* β-ZrF4(100) surface, reaction Zr* + F* + CH3OH(g) → Zr(OCH3)* + HF(g) at a top Zr atom (originally bonded to 6 F), 1.54 nm² slab cell: r2SCAN+rVV10 (remark: not checked against measurements) reaction energy of the ligand's uptake -0.05 eV
* otherwise H-covered Si(001)-2×1, with one P atom in the nearest like top site that isn't bonded to the site, reaction Si2H6(g) → SiH3* + SiH3* (dissociative adsorption) at the two atoms of one dimer (bare Si and bare Si), no H on P, 2.36 nm² cell: transition-state theory on RPBE//r2SCAN+rVV10 (remark: r2SCAN+rVV10 missed its lab check on barriers) log10 of the reaction rate per free site in s⁻¹ from the gas at 1 Torr and 400 °C -2.9, log10 of the reaction rate per free site in s⁻¹ from the gas at 1 Torr and 600 °C -1.7, log10 of the reaction rate per free site in s⁻¹ from the gas at 1 Torr and 800 °C -0.9, log10 of the reaction rate per free site in s⁻¹ from the gas at 1 Torr and 1000 °C -0.3
* amorphous In-Ga-Zn oxide (In:Ga:Zn = 2:1:2), Ga atom (bonded to 5 O; 3.61 Å from the defect) at an O vacancy (charge 0; the missing O was bonded to 1 In, 1 Ga and 1 Zn; nearest metals Ga at 1.6 Å, Zn at 1.6 Å, In at 2.0 Å, In at 3.5 Å and Ga at 3.6 Å): LAK on r2SCAN geometries (remark: such values missed their lab check; a learned potential made the glass) NQCC C_Q for Ga-71 12.9 MHz
* substitutional Zn at a site 4.6 Å below the Ru(10-10) surface: r2SCAN+rVV10 on rescaled rev-vdW-DF2 geometries (remark: the same calculation in rev-vdW-DF2 missed its lab check on pure metals) ΔE_sub (Zn from Zn(s), Ru to Ru(s)) 0.43 eV